At the ωB97M-V/SMD//B3LYP-D4 with no outer waters level, the [Mn(C2H6O7P2)(H2O)4] species in an aqueous medium (octahedral, sextet, ligand bound by 2 phosphoryl O, protonated at alcohol O and phosphoryl O ×2; ligand, in any protonation state: 1-hydroxyethane-1,1-diphosphonate) shows a lowest Wiberg bond order from Mn to the ligand's phosphoryl O of 0.17, a highest Wiberg bond order from Mn to the ligand's phosphoryl O of 0.18, a lowest Wiberg bond order from Mn to water of 0.14 and a highest Wiberg bond order from Mn to water of 0.15.